RbAuS3 (C2/c), (110) surface
functional: r²SCAN+rVV10
specific surface energy: 0.26 J/m2

Sc5Ge4 (#62), (010) slab
functional: DFT-PBEsol
specific surface energy: 1.32 J/m2

ordered Mg0.2Cd0.8S (#82), (121) slab
functional: r²SCAN+rVV10
remark: may be polar
specific surface energy: 0.82 J/m2

ZrMn6Sn6 (P6/mmm), (10-11) surface
functional: DFT-r2SCAN
specific surface energy: 0.96 J/m2